Calculated properties

Mg3Zn2Se2Te3 (No. 44) | PET-OMat-S (machine-learned potential) | lowest optical-branch frequency at the BZ center (negative for an imaginary mode): 36.71 1/cm
MgZn3Se3Te (No. 38) | PBEsol (remark: doubtful) | ε_s: 9.9